Simulation summary

V (Im-3m), under uniaxial tension along [100], all other stress components relaxed | DFT (PBEsol) (remark: not checked against measurements; in r2SCAN an instability sets in before the peak) | engineering strain at the peak of the tensile stress–strain curve 17.5 %